{"compound": "orthorhombic TaMoRh8", "space_group": "#65", "system": "+1% biaxial strain in the (001) plane", "method": "HSE06", "computed VBM–CBM gap [eV]": 0.00}
{"compound": "monoclinic Sc4As2Se3", "space_group": "#12", "method": "PBE0", "computed VBM–CBM gap [eV]": 1.30}
{"compound": "tetragonal Mn4NiIn5", "space_group": "#123", "method": "PBEsol+DMFT", "computed VBM–CBM gap [eV]": 0.00}
{"compound": "MnFeRhGe", "space_group": "F-43m", "method": "HISS", "computed VBM–CBM gap [eV]": 0.00}